r2SCAN+D3(BJ)-ATM gives the (010) surface of NbW$_2$Mo$_3$ (space group Cmmm, No. 65) (slab thickness = 14.2 Å) a near-Fermi-level density of states (DOS, window half-width ≈ 0.2 eV) of 0.967 states/eV per atom. DFT (PBEsol) gives the (10$\bar{1}$1) surface of MnGe (space group P6/mmm, No. 191) (slab thickness = 10.8 Å) an E$_{surf}$ of 2.22 J m⁻². PBEsol+DMFT predicts that a neutral Fe vacancy in RbFe2Te3 (space group Cmcm) (24-atom cell) has a largest paramagnetic-state d-shell local moment at long times of 1.930 Bohr magnetons and a largest equal-time local magnetic moment of any d shell of 2.417 Bohr magnetons. DFT (PBEsol) predicts that Ru on the Ir site (site 3 of 4) in V$_2$IrCoGe$_2$ (space group Pm, No. 6) (1 out of 8) has a substitution energy of 1.13 eV. r2SCAN meta-GGA gives a neutral vacancy on the Ta sublattice in TaW$_4$N$_5$ (space group P$\bar{6}$m2, No. 187) (supercell size: 40 atoms, reference: pure elements) a defect formation enthalpy ΔH$_f$ of 0.35 eV. DFT (PBEsol) gives the (101) surface of Ta$_3$WRu$_2$ (space group P4/mmm, No. 123) (slab thickness = 12.0 Å) an E$_{surf}$ of 3.35 J m⁻². BEEF-vdW predicts that a sheet of HfSn2S4Se2 (space group C2/m) (1 layer) has an electron effective mass m* of 0.66 m₀. DFT (PBEsol) gives the (001) surface of La5P4S (space group I4/mmm) (14.9 Å film) an E$_{surf}$ of 0.73 J m⁻². r2SCAN meta-GGA predicts that a neutral Al-on-Ge antisite in LaAlGe (space group P63/mmc) (48-atom cell, from the pure elements) has a defect formation enthalpy ΔH$_f$ of 0.56 eV. r2SCAN+SOC predicts that the (110) surface of Pt$_3$Au (space group Pmmm, No. 47) (slab thickness = 9.1 Å) has an E$_{vac}$ − E$_F$ of 5.62 eV. DFT (PBEsol) predicts that In$_7$As$_4$Sb$_3$ (space group R3, No. 146) has a C$_{33}$ of 90.88 GPa, a C$_{44}$ of 20.49 GPa, a Poisson's ratio (Hill) of 0.297 and a Vickers hardness predicted by an empirical model of 3.510 GPa. r2SCAN meta-GGA gives a neutral vacancy on the Ca sublattice (site 1 of 2) in CaF$_2$ (space group P$\bar{6}$2m, No. 189) (27 atoms per supercell) a total magnetization of the cell of 2 Bohr magnetons and a maximum spin magnetic moment on a single atom of 0.287 Bohr magnetons. DFT (PBEsol) predicts that a neutral Te vacancy (site 2 of 2) in Mg2Cd2SeTe3 (space group Pmm2) (32-atom cell, from the pure elements) has a defect formation enthalpy ΔH$_f$ of 2.64 eV. r2SCAN meta-GGA predicts that Sc$_2$Ir$_2$O$_7$ (space group Fd$\bar{3}$m, No. 227) has a cell parameter a of 9.848 Å. HSE06 hybrid DFT predicts that a film, in (0001) orientation, of Zr$_3$In (~10 Å thick, outermost In replaced by Al) has a computed band gap E$_g$ of 0.00 eV. HISS+SOC gives Sc$_2$BiTe (space group C2/m, No. 12) a V/N of 25.9 A^3/atom.